Computed values

We ran r2SCAN+rVV10 on a surface O atom (bonded to Si, and to Si of the adsorbate; 0.4 Å below the adsorbate-free surface's top heavy atom) beside the adsorbed product of the step Si-O-H* + HfCl4 → Si-O-HfCl3* + HCl (earlier: SiCl4 binds at O-H and loses Cl as HCl, then H2O replaces the grafted group's Cl with OH, releasing HCl (three times)) on hydroxylated α-cristobalite SiO2(101) (single silanols, 4.9 OH/nm²) (coverage 0.61 per nm²) (remark: the product may have lower forms) and found that its O–Si bond length is 1.60 Å and its distance from surface O to the bonded Si atom of the adsorbate is 1.61 Å.